Within DLPNO-CCSD(T)/CBS//B3LYP-D4 plus ωB97M-V/SMD solvation, the aqueous cleavage of the Si-H bond of Si(SiH3)(NH2)(OH)-H (a cluster model of silicon with nitrogen) by HF2⁻ (3 further explicit waters, etchant at 1 mol/L, an alternative to the lowest path found, associative path) (remark: this method missed its lab check) is found to have a Gibbs energy barrier at 25 °C (largest rise from the reactants or any minimum reached first) of 82.1 kJ/mol.
Within LC-ωPBE-D3(BJ)/SMD//B3LYP-D4, the aqueous cleavage of the Si-O bond of Si(CH3)3-OSi(OH)3 (a cluster model of a silylated oxide or low-k film) by acetic acid (3 further explicit waters, etchant at 1 mol/L, associative path) (remark: this method missed its lab check) is found to have a Gibbs energy barrier at 25 °C (largest rise from the reactants or any minimum reached first) of 122.2 kJ/mol and a log10 of the Eyring rate per bond in s⁻¹ (25 °C, 1 mol/L of etchant) of -8.6.
Si cluster model Si(OH)$_{3}$-SiH$_{3}$ undergoing Si-Si oxidation by aqueous peroxyacetic acid (3 further explicit waters, etchant at 1 mol/L, multistep oxidation) was studied in ωB97M-V/SMD//B3LYP-D4 (remark: this method missed its lab check), where its Gibbs energy barrier at 25 °C (largest rise from the reactants or any minimum reached first) equals 83.9 kJ/mol, its log10 of the Eyring rate per bond in s⁻¹ (25 °C, 1 mol/L of etchant) equals -1.9 and its log10 of the second-order Eyring rate constant per bond in L mol⁻¹ s⁻¹ (25 °C, dilute limit) equals -1.9.
the cleavage of the Si–Cl bond by water, assisted by HF, in the Si(SiH$_{3}$)$_{3}$–Cl cluster model of halogen-etched silicon in aqueous solution (3 further explicit waters, etchant at 1 mol/L, associative path) was studied in r2SCAN-D4/SMD//B3LYP-D4 (remark: this method missed its lab check; the vibrations don't confirm a saddle), where its Gibbs energy barrier at 25 °C (largest rise from the reactants or any minimum reached first) equals 39.5 kJ/mol and its log10 of the Eyring rate per bond in s⁻¹ (25 °C, 1 mol/L of etchant) equals 5.9.
Within ωB97M-V/SMD//B3LYP-D4, the aqueous cleavage of the Sn-O bond of Sn(OH)3-OZn(OH)(H2O)2 (a cluster model of an oxide of In, Ga, Zn or Sn, such as IGZO or ITO) by water (3 further explicit waters, in pure water, hydrolysis) (remark: this method missed its lab check; the metal has fewer neighbors than in many solids, so may react far more easily than its film; the metal may hold too few waters; ωB97M-V's barriers on metals are below measured ones; forms with a further bridge, which can be much lower, were left out) is found to have a Gibbs energy barrier at 25 °C (largest rise from the reactants or any minimum reached first) of 54.7 kJ/mol and a log10 of the Eyring rate per bond in s⁻¹ (25 °C, in pure water) of 3.2.
Within LC-ωPBE-D3(BJ)/SMD//B3LYP-D4, Si nitride Si-N bond cleavage by OH⁻ (Si(NH$_{2}$)$_{2}$(OH)-NH$_{2}$ cluster, aqueous phase) (3 further explicit waters, etchant at 1 mol/L, associative path) (remark: this method missed its lab check; ωB97M-V's Si-N barriers are far below those from measured etch rates) is found to have a Gibbs energy barrier at 25 °C (largest rise from the reactants or any minimum reached first) of 71.2 kJ/mol and a log10 of the Eyring rate per bond in s⁻¹ (25 °C, 1 mol/L of etchant) of 0.3.
Within PBE0-D3(BJ)/SMD//B3LYP-D4, the aqueous cleavage of the B-O bond of B(OH)2-OSi(OH)3 (a cluster model of borosilicate glass) by OH⁻ (3 further explicit waters, etchant at 1 mol/L, associative path) (remark: this method missed its lab check) is found to have a Gibbs energy barrier at 25 °C (largest rise from the reactants or any minimum reached first) of 46.6 kJ/mol and a log10 of the Eyring rate per bond in s⁻¹ (25 °C, 1 mol/L of etchant) of 4.6.
water attack on the SiN_x model cluster Si(NH$_{2}$)$_{2}$F-N(SiH$_{3}$)$_{2}$ in the aqueous phase with rupture of the Si–N bond (3 further explicit waters, in pure water, an alternative to the lowest path found, associative path) was studied in ωB97M-V/SMD//B3LYP-D4 (remark: this method missed its lab check; ωB97M-V's Si-N barriers are far below those from measured etch rates), where its Gibbs energy barrier at 25 °C (largest rise from the reactants or any minimum reached first) equals 75.8 kJ/mol.
the aqueous Ge–O cleavage reaction between NH$_{2}$OH (reacting at its O site) and Ge(OH)$_{3}$-OGe(OH)$_{3}$ (a molecular model of GeO$_{2}$) (3 further explicit waters, etchant at 1 mol/L, associative path) was studied in PBE0-D3(BJ)/SMD//B3LYP-D4 (remark: this method missed its lab check), where its Gibbs energy barrier at 25 °C (largest rise from the reactants or any minimum reached first) equals 53.3 kJ/mol and its log10 of the Eyring rate per bond in s⁻¹ (25 °C, 1 mol/L of etchant) equals 3.5.
the aqueous cleavage of the In-O bond of [In(OH)3-OSi(OH)3]⁻ (a cluster model of a silicate of In) by HCl (3 further explicit waters, etchant at 1 mol/L, its parts already together, an alternative to the lowest path found, a path on which the metal first binds the new group) was studied in ωB97M-V/C-PCM//B3LYP-D4 (remark: this method missed its lab check; the metal has fewer neighbors than in many solids, so may react far more easily than its film; the metal may hold too few waters; ωB97M-V's barriers on metals are below measured ones; forms with a further bridge, which can be much lower, were left out), where its Gibbs energy barrier at 25 °C (largest rise from the reactants or any minimum reached first) equals 41.5 kJ/mol.
Within DLPNO-CCSD(T)/CBS//B3LYP-D4 plus ωB97M-V/SMD solvation, Si-H bond oxidation by HO$_{2}$⁻ in water (Si cluster model Si(SiH$_{3}$)F$_{2}$-H) (3 further explicit waters, etchant at 1 mol/L, multistep oxidation) (remark: this method missed its lab check) is found to have a Gibbs energy barrier at 25 °C (largest rise from the reactants or any minimum reached first) of 52.4 kJ/mol and a log10 of the Eyring rate per bond in s⁻¹ (25 °C, 1 mol/L of etchant) of 3.6.
Within r2SCAN-D4/SMD//B3LYP-D4, the aqueous cleavage of the Si-N bond of Si(NH2)3-NH2 (a cluster model of silicon nitride) by water (helped by acetic acid) (3 further explicit waters, etchant at 1 mol/L, associative path) (remark: this method missed its lab check; ωB97M-V's Si-N barriers are far below those from measured etch rates) is found to have a Gibbs energy barrier at 25 °C (largest rise from the reactants or any minimum reached first) of 37.1 kJ/mol and a log10 of the Eyring rate per bond in s⁻¹ (25 °C, 1 mol/L of etchant) of 6.3.
Within ωB97M-V/SMD//B3LYP-D4, the aqueous oxidation of the Si-H bond of Si(OSiH3)3-H (a cluster model of silicon's native oxide) by H2O2 with NH3 (3 further explicit waters, etchant at 1 mol/L, its parts already together, multistep oxidation) (remark: this method missed its lab check) is found to have a Gibbs energy barrier at 25 °C (largest rise from the reactants or any minimum reached first) of 91.0 kJ/mol and a log10 of the Eyring rate per bond in s⁻¹ (25 °C, 1 mol/L of preassociated etchant) of -3.1.
Within ωB97M-V/C-PCM//B3LYP-D4, the aqueous cleavage of the Si-O bond of Si(OH)3-OPO(OH)2 (a cluster model of phosphosilicate glass) by water (helped by H3PO4) (3 further explicit waters, etchant at 1 mol/L, associative path) (remark: this method missed its lab check) is found to have a Gibbs energy barrier at 25 °C (largest rise from the reactants or any minimum reached first) of 43.3 kJ/mol and a log10 of the Eyring rate per bond in s⁻¹ (25 °C, 1 mol/L of etchant) of 5.2.
Within LC-ωPBE-D3(BJ)/SMD//B3LYP-D4, the aqueous oxidation of the In-As bond of In(OH)2(H2O)-AsH2 (a cluster model of InAs) by H2O2 (3 further explicit waters, etchant at 1 mol/L, multistep oxidation) (remark: this method missed its lab check; B3LYP-D4 and ωB97M-V disagree, so the saddle may be misplaced; the metal has fewer neighbors than in many solids, so may react far more easily than its film; the metal may hold too few waters; ωB97M-V's barriers on metals are below measured ones) is found to have a Gibbs energy barrier at 25 °C (largest rise from the reactants or any minimum reached first) of 143.6 kJ/mol and a log10 of the Eyring rate per bond in s⁻¹ (25 °C, 1 mol/L of etchant) of -12.4.
Within PBE0-D3(BJ)/SMD//B3LYP-D4, the aqueous cleavage of the Si-Si bond of SiH3-SiH3 (a cluster model of silicon) by F⁻ (3 further explicit waters, etchant at 1 mol/L, associative path) (remark: this method missed its lab check) is found to have a Gibbs energy barrier at 25 °C (largest rise from the reactants or any minimum reached first) of 96.1 kJ/mol and a log10 of the Eyring rate per bond in s⁻¹ (25 °C, 1 mol/L of etchant) of -4.0.
Within ωB97M-V/C-PCM//B3LYP-D4, the aqueous cleavage of the Si-O bond of Si(CH2Cl)(OH)2-OSiH3 (a cluster model of a low-k film or a silane's monolayer) by water (helped by H3PO4) (3 further explicit waters, etchant at 1 mol/L, associative path) (remark: this method missed its lab check) is found to have a Gibbs energy barrier at 25 °C (largest rise from the reactants or any minimum reached first) of 95.0 kJ/mol and a log10 of the Eyring rate per bond in s⁻¹ (25 °C, 1 mol/L of etchant) of -3.9.
Within ωB97M-V/SMD//B3LYP-D4, the silicon nitride wet-etch step in which aqueous F⁻ with NH$_{4}$⁺ breaks the Si-N bond of the model cluster Si(NHSiH$_{3}$)$_{3}$-NH$_{2}$ (3 further explicit waters, etchant at 1 mol/L, its parts already together, an alternative to the lowest path found, associative path) (remark: this method missed its lab check; ωB97M-V's Si-N barriers are far below those from measured etch rates) is found to have a Gibbs energy barrier at 25 °C (largest rise from the reactants or any minimum reached first) of 53.7 kJ/mol.
the aqueous oxidation of the Si-Si bond of Si(SiH3)F2-SiH3 (a cluster model of silicon) by HO2⁻ (3 further explicit waters, etchant at 1 mol/L, multistep oxidation) was studied in ωB97M-V/SMD//B3LYP-D4 (remark: this method missed its lab check), where its Gibbs energy barrier at 25 °C (largest rise from the reactants or any minimum reached first) equals 30.0 kJ/mol and its log10 of the Eyring rate per bond in s⁻¹ (25 °C, 1 mol/L of etchant) equals 7.5.
Si-Si bond oxidation by H$_{2}$O$_{2}$ in water (silicon cluster model Si(OH)$_{3}$-SiH$_{3}$) (1 further explicit water, etchant at 1 mol/L, multistep oxidation) was studied in r2SCAN-D4/SMD//B3LYP-D4 (remark: this method missed its lab check), where its Gibbs energy barrier at 25 °C (largest rise from the reactants or any minimum reached first) equals 91.6 kJ/mol and its log10 of the Eyring rate per bond in s⁻¹ (25 °C, 1 mol/L of etchant) equals -3.2.
Si–Si bond rupture on H₂O attack in aqueous medium (silicon represented by the cluster SiH$_{2}$(OH)–SiF$_{3}$) (3 further explicit waters, in pure water, associative path) was studied in ωB97M-V/C-PCM//B3LYP-D4 (remark: this method missed its lab check), where its Gibbs energy barrier at 25 °C (largest rise from the reactants or any minimum reached first) equals 57.6 kJ/mol and its log10 of the Eyring rate per bond in s⁻¹ (25 °C, in pure water) equals 2.7.
the aqueous cleavage of the Si-O bond of Si(CH3)3-OSiH3 (a cluster model of a low-k organosilicate) by H2SO4 (3 further explicit waters, etchant at 1 mol/L, its parts already together, direct path with no adduct) was studied in LC-ωPBE-D3(BJ)/SMD//B3LYP-D4 (remark: this method missed its lab check), where its Gibbs energy barrier at 25 °C (largest rise from the reactants or any minimum reached first) equals 92.8 kJ/mol and its log10 of the Eyring rate per bond in s⁻¹ (25 °C, 1 mol/L of preassociated etchant) equals -3.5.
Within LC-ωPBE-D3(BJ)/SMD//B3LYP-D4, Ge–Ge oxidation in Ge(GeH$_{3}$)F$_{2}$–GeH$_{3}$ (Ge cluster model) by CH3CO3H(aq) (3 further explicit waters, etchant at 1 mol/L, multistep oxidation) (remark: this method missed its lab check; ωB97M-V's barriers for Ge and SiGe are far above those from measured etch rates) is found to have a Gibbs energy barrier at 25 °C (largest rise from the reactants or any minimum reached first) of 131.9 kJ/mol and a log10 of the Eyring rate per bond in s⁻¹ (25 °C, 1 mol/L of etchant) of -10.3.
Si–Si bond cleavage in the silicon cluster model SiH(SiH$_{3}$)$_{2}$-SiH$_{3}$ by two HF molecules in aqueous solution (3 further explicit waters, etchant at 1 mol/L, its parts already together, associative path) was studied in ωB97M-V/SMD//B3LYP-D4 (remark: this method missed its lab check), where its Gibbs energy barrier at 25 °C (largest rise from the reactants or any minimum reached first) equals 133.0 kJ/mol and its log10 of the Eyring rate per bond in s⁻¹ (25 °C, 1 mol/L of preassociated etchant) equals -10.5.